Simulation summary

## orthorhombic ordered CdS0.5Se0.25Te0.25 (Cmmm, #65)
PET-OMAD-S (machine-learned potential) results
lowest zone-center optical phonon frequency (negative if imaginary): -26.31 cm⁻¹